First-principles data

crystal; symmetry; case; functional; remark; result
ZnInGaO₄; R3m; Ce substituting for In, ordered model, charge +1, no free-carrier scattering, 1e20 defects/cm³, averaged over directions; HSE06 (partly with r²SCAN force constants) + T-matrix and Boltzmann transport; "the same calculation in r2SCAN missed its lab check on dopants that give free carriers; the defect's scattering is probably a little low; the real, disordered material conducts heat much less well"; phonon thermal conductivity at 300 K with defect-induced force-constant changes but no mass difference 23.2 W/mK
4H-SiC; P6₃mc; W substituting for Si, 4H polytype, quasi-cubic (k) Si site, charge +1, 1 unpaired electron, no free-carrier scattering, 1e20 defects/cm³; PBEsol (partly with r²SCAN force constants) + T-matrix and Boltzmann transport; "the same calculation in r2SCAN missed its lab check on dopants that give free carriers; the defect's scattering is probably a little low; leaves out scattering by the defect's spin or reorientation; rough, as its electronic state depends on the k-points; the force constants are rough; sensitive to a small gap between the defect's levels"; "κ_L (⊥ c, 300 K) 95.7 W/mK; κ_ph(300 K) along c 83.7 W/mK"
w-InN; -; W substituting for In, charge +3, no free-carrier scattering, 1e20 defects/cm³, averaged over directions; r²SCAN + T-matrix and Boltzmann transport; this method missed its lab check on dopants that give free carriers; κ_lat at 300 K with the defects modeled as pure mass disorder 81.0 W/mK
monoclinic ZrO₂; P2₁/c; vacancy on the O sublattice, fourfold O site, neutral, 1e20 defects/cm³, averaged over directions; PBEsol (partly with r²SCAN force constants) + T-matrix and Boltzmann transport; "the same calculation in r2SCAN missed its lab check; the host's anharmonic force constants fit less well than usual; a lower structure may have been missed; this charge state may not be the stable one"; "phonon thermal conductivity k_ph at 300 K for a Casimir length of 20 nm 4.98 W/mK; phonon thermal conductivity k_ph at 300 K for a Casimir length of 100 nm 7.29 W/mK; phonon thermal conductivity k_ph at 300 K for a Casimir length of 1000 nm 9.50 W/mK"
wurtzite AlN; P63mc; Pt on Al's site, charge +1, 2 unpaired electrons, no free-carrier scattering, 1e20 defects/cm³, averaged over directions; r²SCAN + T-matrix and Boltzmann transport; "this method missed its lab check on dopants that give free carriers; leaves out scattering by the defect's spin or reorientation"; κ_lat at 300 K with the defects modeled as pure mass disorder 120 W/mK
wurtzite GaN; P6₃mc; interstitial Zn, neutral, 1e20 defects/cm³, averaged over directions; PBEsol (partly with r²SCAN force constants) + T-matrix and Boltzmann transport; the same calculation in r2SCAN missed its lab check; "phonon thermal conductivity k_ph at 300 K for a Casimir length of 20 nm 14.0 W/mK; phonon thermal conductivity k_ph at 300 K for a Casimir length of 100 nm 27.8 W/mK; phonon thermal conductivity k_ph at 300 K for a Casimir length of 1000 nm 50.5 W/mK"
β-Ga2O3; C2/m; interstitial As, charge +5, no free-carrier scattering, 1e20 defects/cm³, averaged over directions; HSE06 (partly with r²SCAN force constants) + T-matrix and Boltzmann transport; "the same calculation in r2SCAN missed its lab check on dopants that give free carriers; the defect's scattering is probably a little low"; lattice thermal conductivity at 300 K with defect scattering from force-constant changes only (defect mass neglected) 10.2 W/mK
rutile SnO₂; -; Mn substituting for Sn, neutral, 3 unpaired electrons, averaged over directions; r²SCAN + T-matrix and Boltzmann transport; "this method missed its lab check; leaves out scattering by the defect's spin or reorientation"; "k_L (300 K, defect conc. 1e17 cm⁻³) 47.1 W/mK; lattice thermal conductivity at 300 K for a defect concentration of 1 × 10¹⁸ cm⁻³ 47.1 W/mK; κ_ph (T = 300 K, n_def = 1 × 10¹⁹ cm⁻³) 46.3 W/mK; 300 K lattice thermal conductivity at a defect density of 1E20 cm-3 40.8 W/mK; phononic thermal conductivity at 300 K with 1 × 10²¹ defects per cubic centimetre 24.8 W/mK"